TaW2Co2NiB3 (P21/c), (100) facet, spin polarisation off by r²SCAN => surface energy 3.3 J m-2
SrLa2Co2ThO8 (P4/mmm), (001) surface by r²SCAN => surface energy 1.0 J m-2
H2BPO5 (P1), (001) facet by r2SCAN+rVV10 (remark: may be polar) => surface energy 0.8 J m-2
RbKNaBiTe3 (P213), (111) facet by r2SCAN+rVV10 => surface energy 0.3 J m-2
LuGeSe3 (P21/c), (101) facet by r2SCAN+rVV10 => surface energy 0.5 J m-2
WMo2C2O2 (R-3m), (0001) surface by PBEsol => surface energy 9.6 J m-2
Ba5Sn4O13 (P4/mmm), (101) facet by r²SCAN => surface energy 1.2 J m-2
antiperovskite La3AlC, (110) facet by r2SCAN+rVV10 => surface energy 0.9 J m-2
Ca7Cd4Sb4Te5 (P-3m1), (0001) facet by r2SCAN+rVV10 => surface energy 0.6 J m-2
Si15O8N14 (Cc), (100) facet by r²SCAN (remark: may be polar) => surface energy 2.4 J m-2
CaBe3O4 (P-62c), (0001) facet by r²SCAN => surface energy 1.0 J m-2
YAuS2 (R-3m), (01-12) facet by r2SCAN+rVV10 => surface energy 0.5 J m-2
TiV2Mn2 (I4/mmm), (107) facet by r²SCAN => surface energy 2.5 J m-2
AuScW2N4 (R-3m), (0001) facet by r²SCAN => surface energy 1.7 J m-2
Ni4TlPb4Bi8 (Pm), (101) facet, spin polarisation off by r²SCAN => surface energy 0.1 J m-2
Nb6I13F (Cc), (010) facet by r2SCAN+rVV10 => surface energy 0.1 J m-2
Na3SrNb4O12 (R-3c), (01-12) facet by r²SCAN => surface energy 1.3 J m-2
BaPdPt2 (R-3m), (0001) surface by PBEsol => surface energy 1.0 J m-2
Ca3Sc8In3S16 (P63/mmc), (0001) facet by r2SCAN+rVV10 => surface energy 0.3 J m-2
CaYSi2Te6 (P21), (210) surface by r2SCAN+rVV10 (remark: perhaps lowered by a distortion) => surface energy 0.4 J m-2
LiBaAl3N4 (P-1), (100) facet by r2SCAN+rVV10 => surface energy 1.3 J m-2
LuAg4Sc3S8 (P3m1), (01-11) facet by r²SCAN => surface energy 0.5 J m-2
Ta35WN18 (P1), (1-10) facet by r²SCAN => surface energy 3.0 J m-2
Bi3SbTe2 (C2/c), (110) facet by r2SCAN+rVV10 => surface energy 0.3 J m-2